Computed values

ordered Si₂.₅Ge₀.₅C₂ (space group Cm), phosphorus atom occupying a silicon lattice site (P_Si) (site 2 of 5), 1 in 15 by SevenNet-0 (machine-learned potential) -> substitutional energy 0.88 eV
ordered CdS₀.₅Se₀.₅ (space group R3m), bromine atom occupying a sulfur lattice site (Br_S), under +0.5% of biaxial strain in the (0001) plane ({111} on the underlying cubic axes), 1 in 7 by MACE-MPA-0 (machine-learned potential) -> substitutional energy 0.07 eV
HfTa₂Nb₃N₆ (space group Pm), lead atom occupying a niobium lattice site (Pb_Nb) (site 1 of 3), 1 in 6 by optB88-vdW (remark: doubtful: it includes the strain energy of another functional's geometry) -> substitutional energy 6.09 eV
Sr₂HfTiO₆ (space group I4/m), lead atom occupying a strontium lattice site (Pb_Sr), 1 in 6 by SevenNet-l3i5 (machine-learned potential) -> substitutional energy 4.16 eV